Computed values

hydroxylated m-ZrO$_2$(-111) (2.3 terminal OH, 2.3 bridging OH and 2.3 H$_2$O nm⁻²), reaction O-H* + TiCl4 → O-TiCl3* + HCl (first ligand exchange), calculated in a cell of 1.33 square nanometers / r2SCAN+rVV10 (remark: other bonds change too) / product bond length r(Ti–O) for the newly formed bond: 1.70 Å
hydroxylated anatase TiO$_2$(001) (4.7 terminal OH nm⁻²), reaction O-Ti(C5Me5)(OMe)2* + H2O → O-Ti(C5Me5)(OH)(OMe)* + MeOH (co-reactant's ligand exchange; following O-H* + Ti(C5Me5)(OMe)3 → O-Ti(C5Me5)(OMe)2* + MeOH; the grafted Ti is bonded to one O of the surface), cell cross-section 1.28 nm² parallel to the surface / r2SCAN+rVV10 / product-state bond length of the newly formed Ti–O bond: 2.00 Å